Simulation summary

r2SCAN gives tetragonal SnBaNa2S4 (No. 122) an ion-clamped dielectric constant of 4.49, a lowest zone-center optical phonon frequency of 66 cm⁻¹, a highest zone-centre vibrational frequency including the LO shift of 382 cm⁻¹ and a mean polar phonon frequency of 126 cm⁻¹.
r2SCAN+rVV10 gives hexagonal ZnCuMg (No. 194) an atomic volume of 14.8 Å3/atom.